[r2SCAN+U+rVV10] V₈O₇F₂ (R-3m): magnetic moment = 0.00 μB/atom
[DFT-r2SCAN] LaW2C2 (I4/mmm): ρ = 9.99 g/cc, energy above the lowest-energy combination of other phases = 380 meV atom⁻¹, E_coh per atom = 6.85 eV per atom, DOS at EF = 0.51 per eV per atom
[r2SCAN+U] Mn2FeCrO6 (Ibca): ρ = 5.01 g/cc, energy above the lowest-energy combination of other phases = 42 meV atom⁻¹
[r2SCAN+U+rVV10] Co2CrBr6 (Pc): theoretical energy band gap = 0.97 eV
[DFT-HSE06] manganese titanium fluoride (MnTiF₅) (P-1): theoretical energy band gap = 3.38 eV
[PBE0] rubidium thallium fluoride (RbTl₄F₅) (R3): theoretical energy band gap = 5.31 eV
[DFT-r2SCAN] (NH4)2NaFeF6 (Fm-3m): magnetic moment = 0.00 μB/atom
[DFT-r2SCAN] thallium molybdenum sulfide (TlMo₆S₈) (R-3): E_form = -0.77 eV per atom
[DFT-r2SCAN] Ag₂PdBr₂Cl₄ (Pnnm): ρ = 4.65 g/cc, energy above the lowest-energy combination of other phases = 9 meV atom⁻¹, E_coh per atom = 2.51 eV per atom
[r2SCAN+D4] BiF5 (C2/c): ρ = 5.94 g/cc, energy above the lowest-energy combination of other phases = 7 meV atom⁻¹ [experiment: BiF5 (I4/m): density = 5.55 g/cm³ (298 K)]
[r2SCAN+U] iron aluminum oxide (FeAl₃O₆) (Pna2₁): E_form = -2.92 eV per atom
[PBEsol+U+V] lithium manganese chromium oxide (LiMn₂Cr₃O₈) (R3m), element: Mn: average U value from linear response theory = 7.04 eV, average metal–ligand intersite Hubbard V from linear response = 1.05 eV, d-state share of the valence band edge calculated with PBEsol+U+V = 26 %
[r2SCAN+rVV10] K₂V(BO₃)₂ (R-3m): shear modulus μ = 42 GPa, E-modulus = 111 GPa
[DFT-r2SCAN] HgTi₂N₂Cl₄ (P2₁/c): magnetic moment = 0.00 μB/atom
[DFT-r2SCAN] GdInBi intermetallic (Cmcm): ρ = 8.93 g/cc, energy above the lowest-energy combination of other phases = 79 meV atom⁻¹, E_coh per atom = 3.56 eV per atom, DOS at EF = 0.31 per eV per atom
[PBE0] strontium zirconium fluoride (SrZrF₆) (Cmme): E_form = -4.04 eV per atom
[DFT-r2SCAN] MnFeB (P4/mbm): max. atomic moment = 2.75 μB, abs(P(EF)) = 21 %
[DFT-HSE06] SrSiF₆ (R-3m): theoretical energy band gap = 10.07 eV
[DFT-PBE] ScTa₂B₂O (Cmmm): E_form = -1.28 eV per atom
[DFT-r2SCAN] potassium nickel tin oxide (KNiSnO₄) (C2): E_form = -1.58 eV per atom
[DFT-r2SCAN] rhodium platinum indium phosphide (Rh₄Pt₄In₂P) (P4/mmm): shear modulus μ = 76 GPa, E-modulus = 204 GPa
[DFT-r2SCAN] Pb2NiIrO6 (C2/m): magnetic moment = 0.00 μB/atom
[DFT-r2SCAN] V₅W₅Ge₂C₈ (R3m), NM calculation: E_form = -0.32 eV per atom
[DFT-r2SCAN] vanadium nickel silicide (VNiSi) (Pnma), NM calculation: ρ = 6.38 g/cc, E_coh per atom = 5.27 eV per atom, DOS at EF = 0.81 per eV per atom
[DFT-PBE] zirconium beryllium hydride (ZrBe₂H) (P-6m2): average volume per atom = 10.2 Å³ per atom
[DFT-HSE06] KInI2 (R-3m): theoretical energy band gap = 3.20 eV
[LAK] Mg2BeP2 (P-4m2): E_form = -0.51 eV per atom
[r2SCAN, on the structure from r2SCAN+rVV10, of the electrons alone, at long wavelengths] Cu₄NbS₄Cl (C2): n (r²SCAN) = 2.520, birefringence calculated with r²SCAN = 0.210
[PBEsol+DMFT at 600 K with a fixed double counting, paramagnetic] potassium cobalt telluride (KCo₂Te₂) (I4/mmm), double counting: fixed, kelvin: 600: DMFT-calculated electronic gap of the paramagnet = 0.0 eV, correlation-induced mass enhancement calculated with DMFT = 2.0, Sommerfeld parameter γ per f.u. in dynamical mean-field theory (DMFT) = 42.9 mJ/(mol K²), largest long-lived local moment of the paramagnet along a single axis from dynamical mean-field theory = 0.7 μB, largest equal-time local moment along one axis in DMFT = 1.56 μB
[DFT-r2SCAN] Ta₂AlC MAX phase: shear modulus μ = 129 GPa, E-modulus = 321 GPa [experiment: shear modulus = 121 GPa (211 MAX phase), Young's modulus = 292 GPa (211 MAX phase)]
[DFT-PBE] CsH4BO4 (P4/n): average volume per atom = 11.6 Å³ per atom
[DFT-r2SCAN] cesium rhenium hydride (CsReH₈) (C2/m): theoretical smallest direct band-gap energy Eg,dir = 2.86 eV